Calculated properties

crystal, symmetry, system, theory, remark, Fermi contact hyperfine coupling a_iso of ¹⁷O [MHz], ¹⁷O anisotropic hfi parameter (A∥ − a)/2 [MHz]
ordered Hf₀.₅Zr₀.₅O₂, "Pc, #7", "Al(Hf) center, polar orthorhombic phase, Hf and Zr in alternate (001) planes, charge +1, spin 1, about C1 symmetry, nucleus: O with 1 Al at 1.88 Å and 2 Zr at 2.06 to 2.22 Å, 2.61 Å from the atom with the most spin", r2SCAN on HSE06 geometries, "a lower, rearranged state exists; in a test radical the isotropic part was over 25% off the all-electron value", -7.33, -6.01